Calculated properties

According to r²SCAN, Zr3Co2RuGa3 in P-62m has an avg. Bader vol. (Zr) of 14.0 Å³, an avg. Bader vol. (Co) of 17.2 Å³, an avg. Bader vol. (Ru) of 19.2 Å³ and an avg. Bader vol. (Ga) of 16.0 Å³.
According to r²SCAN, La<sub>2</sub>MgPt<sub>6</sub>B in #166 has a CIELAB lightness L* of 77, a CIELAB red-green coordinate a* of -2, a CIE b* of 2 and a CIELAB chroma C* of 3.